Calculated properties

Compound, Space group, Method, Absolute value of eQV_zz/h at the titanium nucleus [MHz], Highest nuclear quadrupole resonance frequency of titanium [MHz], Electric field gradient V_zz at Mo [×10²¹ V/m²], Asymmetry parameter η of the Mo EFG tensor, Absolute value of eQV_zz/h at the molybdenum nucleus [MHz], Highest nuclear quadrupole resonance frequency of molybdenum [MHz]
CrTiMoO₆, "P4₂nm, no. 102", r2SCAN+U, 14.6, 3.07, 7.13, 0.68, 3.79, 1.06